* solid In(dmap)2(Me), molecular solid in P$\bar{1}$, primitive cell of 2 formula units, assumed to pack like the corresponding gallium compound: PBE0-D4//rev-vdW-DF2 (remark: the same calculation in rev-vdW-DF2 missed its lab check on differences between like compounds) static sublimation energy (no vibrations) 94.8 kJ/mol, sublimation enthalpy at 298 K (estimated as the static energy minus 2RT) 89.9 kJ/mol, D4 dispersion part of the static sublimation energy 98.1 kJ/mol
* sublimation 1/4 Zn4(dmae)4(Et)4(s) → ZnC6H15NO(g), molecular crystal, P21/c, Z = 4 (primitive cell), ordered model of the disordered structure: PBE0-D4//rev-vdW-DF2 (remark: the same calculation in rev-vdW-DF2 missed its lab check on differences between like compounds) static sublimation energy (no vibrations) 133.8 kJ/mol, sublimation enthalpy at 298 K (estimated as the static energy minus 2RT) 128.9 kJ/mol
* solid In2(C10H22N2O2)(Me)4 (C10H22N2O2 has SMILES CC(C)(C)N([O-])CCN([O-])C(C)(C)C), molecular solid in C2/c, primitive cell of 2 formula units, assumed to pack like the corresponding gallium compound: r2SCAN-D4//rev-vdW-DF2 (remark: the same calculation in rev-vdW-DF2 missed its lab check on differences between like compounds; the real compound may be bridged, and far less volatile) static sublimation energy (no vibrations) 109.1 kJ/mol, sublimation enthalpy at 298 K (estimated as the static energy minus 2RT) 104.1 kJ/mol, D4 dispersion part of the static sublimation energy 71.3 kJ/mol
* solid Ga(PMe3)H3, molecular crystal, space group P21/m, Z = 2 in the primitive cell: rev-vdW-DF2 (remark: this method missed its lab check on differences between like compounds; this functional's sublimation energies depend on the pseudopotentials) static sublimation energy (no vibrations) 80.4 kJ/mol, sublimation enthalpy at 298 K 74.9 kJ/mol, energy to separate the crystal into unrelaxed molecules 89.5 kJ/mol, energy change of a free molecule on relaxing from its shape in the crystal -9.0 kJ/mol